A-La$_2$O$_3$, point defect Co$_{La}$, charge 0, spin 2, about Cs symmetry, nucleus: Co with 4 O at 1.83 to 1.95 Å, part of the defect and with the most spin / r2SCAN on HSE06 geometries (remark: not checked against measurements) / ⁵⁹Co nuclear quadrupole coupling constant: 115 MHz